Computed values

Crystal	System	Method	Remark	Result
reaction CHCHO* + O* → CHCO* + OH* on the Rh(211) surface	-	harmonic transition-state theory on r2SCAN+rVV10//rev-vdW-DF2	the same calculation in rev-vdW-DF2 missed its lab check on barriers; the slab's lower magnetic state isn't used	log10 of the forward rate constant in s⁻¹ (200 °C, per site at unit coverages) -0.9; log10 of the forward rate constant in s⁻¹ (300 °C, per site at unit coverages) 1.5; log10 of the forward rate constant in s⁻¹ (400 °C, per site at unit coverages) 3.2; log10 of the backward rate constant in s⁻¹ (300 °C, per site at unit coverages) -7.1
reaction Mo(N(CH3)2)* → Mo(CH3NCH2)* + H* on Mo(321)	-	harmonic transition-state theory on r2SCAN+rVV10//rev-vdW-DF2	the same calculation in rev-vdW-DF2 missed its lab check on barriers	log10 of the forward rate constant in s⁻¹ (200 °C) 8.7; log10 of the forward rate constant in s⁻¹ (300 °C) 9.3; log10 of the forward rate constant in s⁻¹ (400 °C) 9.8; log10 of the backward rate constant in s⁻¹ (300 °C, per site at unit coverages) 1.0
elementary step RuO(OH)* + * → RuO2* + H* on Ru(10-15)	-	harmonic transition-state theory on r2SCAN+rVV10//rev-vdW-DF2	the same calculation in rev-vdW-DF2 missed its lab check on barriers	log10 of the forward rate constant in s⁻¹ (200 °C) 5.6; log10 of the forward rate constant in s⁻¹ (300 °C) 6.9; log10 of the forward rate constant in s⁻¹ (400 °C) 7.8; log10 of the backward rate constant in s⁻¹ (300 °C, per site at unit coverages) 3.5
splitting of chemisorbed CHOH into adsorbed HCO and a hydrogen adatom on Si-terminated WSi2(112) with the tetragonal structure	-	harmonic transition-state theory on r2SCAN+rVV10//rev-vdW-DF2	the same calculation in rev-vdW-DF2 missed its lab check on barriers; the surface itself rearranges	log10 of the forward rate constant in s⁻¹ (200 °C) 5.6; log10 of the forward rate constant in s⁻¹ (300 °C) 7.0; log10 of the forward rate constant in s⁻¹ (400 °C) 8.0
isomerization of the cyclic adsorbate cyclo[CCCH2CHCCCHCH2]* to ring-opened CCHCH2CCCH2CHC* on Ir(211)	-	harmonic transition-state theory on optB88-vdW//rev-vdW-DF2	the same calculation in rev-vdW-DF2 missed its lab check on barriers	log10 of the forward rate constant in s⁻¹ (200 °C) 3.6; log10 of the forward rate constant in s⁻¹ (300 °C) 5.3; log10 of the forward rate constant in s⁻¹ (400 °C) 6.6; log10 of the backward rate constant in s⁻¹ (300 °C) 3.5
surface reaction CH3C(CH)NC_ads → CH3CCH_ads + CN_ads at the Ni/Si-terminated (111) surface of NiSi	-	harmonic transition-state theory on RPBE//rev-vdW-DF2	the surface itself rearranges	log10 of the forward rate constant in s⁻¹ (200 °C) 6.6; log10 of the forward rate constant in s⁻¹ (300 °C) 7.8; log10 of the forward rate constant in s⁻¹ (400 °C) 8.7
reaction Ni(tmeda)Cl* + AlH(CH3)2Cl* → Ni(tmeda)(CH3)Cl* + AlH(CH3)Cl* on Al/Ni-terminated NiAl(110)	tmeda: tetramethylethylenediamine	harmonic transition-state theory on r2SCAN+rVV10//rev-vdW-DF2	the same calculation in rev-vdW-DF2 missed its lab check on barriers; only an estimate, as no saddle converged; further bonds break past the saddle	log10 of the forward rate constant in s⁻¹ (200 °C, per site at unit coverages) 0.8; log10 of the forward rate constant in s⁻¹ (300 °C, per site at unit coverages) 2.9; log10 of the forward rate constant in s⁻¹ (400 °C, per site at unit coverages) 4.4